First-principles data

insertion reaction WOCl$_4$ + SiHCl → WO(SiHCl$_2$)Cl$_3$ in the gas phase / ωB97X-D3(BJ) / W···Cl distance for the cleaved bond in the product: 3.92 Å / Mayer bond order between the formerly bonded W and Cl atoms in the product: 0.03 / W-Si distance in the product (new bond): 2.56 Å / Mayer bond index for the W-Si bond formed in the product: 0.83 / Si-Cl distance in the product (new bond): 2.04 Å / Mayer bond index for the Si-Cl bond formed in the product: 1.19